| Formula | Space group | Case | Theory | Remark | Result |
|---|---|---|---|---|---|
| BiSbS3 | Cc | - | PBE+D4 | - | orientationally averaged effective hole mass (harmonic average) 0.657 mₑ |
| Ge3N4 | Fd-3m, No. 227 | on the lattice of Si3N4 | PBE | - | orientationally averaged effective hole mass (harmonic average) 0.882 mₑ |
| HfSi2O6 | C222, No. 21 | - | PBE | doubtful | orientationally averaged effective hole mass (harmonic average) 1.990 mₑ |
| In2O3 | P3121, No. 152 | - | RPBE | doubtful | orientationally averaged effective hole mass (harmonic average) 2.027 mₑ |
| WO2Br2 | Pmma, No. 51 | - | rev-vdW-DF2 | - | orientationally averaged effective hole mass (harmonic average) 1.148 mₑ |
| ordered Ga0.5Al0.5N | P3m1, No. 156 | -1.2% biaxial strain in the (0001) plane | PBE | - | orientationally averaged effective hole mass (harmonic average) 0.706 mₑ; ΔE vs. the undeformed cell 4.524 meV per atom; mean in-plane stress (negative in compression) -5.363 GPa |
| ordered Mg0.5Zn0.5O | P3m1, No. 156 | +2% biaxial strain in the (10-10) plane, other dimensions held | PBE+D3 | doubtful | orientationally averaged effective hole mass (harmonic average) 0.758 mₑ |
| BeCd3S2Se2 | P3m1, No. 156 | - | PBE | - | orientationally averaged effective hole mass (harmonic average) 0.362 mₑ |
| Sn2CO6 | C222 | - | PBE | doubtful | orientationally averaged effective hole mass (harmonic average) 5.200 mₑ |
| GaAl2BN4 | P3m1, No. 156 | - | PBEsol | - | orientationally averaged effective hole mass (harmonic average) 0.750 mₑ |
| InGaSSe | P3m1, No. 156 | -1.5% biaxial strain in the (0001) plane | GLLB-SC | - | orientationally averaged effective hole mass (harmonic average) 0.383 mₑ |
| Sn3GeSi2N8 | Pm, No. 6 | - | PBEsol | doubtful | orientationally averaged effective hole mass (harmonic average) 1.494 mₑ |
| ordered PbI0.25Cl1.75 | Pm, No. 6 | - | LDA | - | orientationally averaged effective hole mass (harmonic average) 1.553 mₑ; Hill shear modulus 13.50 GPa; E_VRH 35.72 GPa; VRH Poisson's ratio 0.323; longitudinal acoustic velocity (polycrystalline average) 2.806 km/s |
| CsRbPtI6 | F-43m, No. 216 | -2.4% biaxial strain in the (111) plane, other dimensions held | AM05 | doubtful: the gap is so narrow that the bands may be inverted | orientationally averaged effective hole mass (harmonic average) 0.797 mₑ |
| ferroelectric orthorhombic HfO2 | - | - | rev-vdW-DF2 | - | orientationally averaged effective hole mass (harmonic average) 1.909 mₑ |
| SnGe2N4 | R3m, No. 160 | - | PBEsol | doubtful | orientationally averaged effective hole mass (harmonic average) 1.152 mₑ |
| PbBi2TiO6 | R3 | - | LDA | - | orientationally averaged effective hole mass (harmonic average) 0.864 mₑ |
| Al2O3 | R-3, No. 148 | -4.5% biaxial strain in the (0001) plane | PBE | doubtful | orientationally averaged effective hole mass (harmonic average) 1.211 mₑ |
| BaSrHfTiO6 | Cm, No. 8 | -1% uniaxial strain along [001] | r2SCAN | doubtful | orientationally averaged effective hole mass (harmonic average) 1.221 mₑ |
| Zr2TiSiO8 | I-4m2, No. 119 | - | PBE+U | - | orientationally averaged effective hole mass (harmonic average) 4.118 mₑ |
| Ge2Sc2Te5 | P-3m1 | - | RPBE | - | orientationally averaged effective hole mass (harmonic average) 0.734 mₑ |
| La3GeN3O2 | Fmm2, No. 42 | - | revTPSS | - | orientationally averaged effective hole mass (harmonic average) 1.078 mₑ |
| ordered Zr0.75Hf0.25O2 | Pmm2, No. 25 | - | PBEsol | doubtful | orientationally averaged effective hole mass (harmonic average) 1.731 mₑ |
| ordered ZnS0.5Te0.5 | R3m, No. 160 | +1.6% biaxial strain in the (0001) plane, other dimensions held | PBEsol | doubtful: the gap is so narrow that the bands may be inverted | orientationally averaged effective hole mass (harmonic average) 0.181 mₑ |
| YScTi2O7 | C2, No. 5 | - | PBE | - | orientationally averaged effective hole mass (harmonic average) 1.670 mₑ |
| Ge4SSe7 | C2 | - | r2SCAN+D3(BJ) | - | orientationally averaged effective hole mass (harmonic average) 0.537 mₑ |
| GeCrTe3 | - | 2D form, +3.6% biaxial strain in its plane | LDA | - | orientationally averaged effective hole mass (harmonic average) 0.350 mₑ; maximum local spin moment 2.885 Bohr magnetons |
| MgTiO3 | R3m | - | PBEsol+U | - | orientationally averaged effective hole mass (harmonic average) 1.458 mₑ |
| Cs2CuInBr6 | I4/mmm, No. 139 | - | PBE+D3 | - | orientationally averaged effective hole mass (harmonic average) 1.009 mₑ |
| Mg3SnZr2O9 | Cmmm | at 12 GPa | vdW-DF-C09 | doubtful | orientationally averaged effective hole mass (harmonic average) 1.436 mₑ |
| CrO3 | Ama2, No. 40 | - | r2SCAN+D3(BJ) | doubtful | orientationally averaged effective hole mass (harmonic average) 2.208 mₑ |
| WMoS4 | R3m | +2.4% biaxial strain in the (0001) plane, other dimensions held | LDA | - | orientationally averaged effective hole mass (harmonic average) 0.571 mₑ |